Computed values

Crystal; Symmetry; Case; Method; E_vac − EF [eV]
Fe₅MnNi₄(110) surface; P4mm; slab thickness = 3.4 Å; DFT-HSE06; 4.29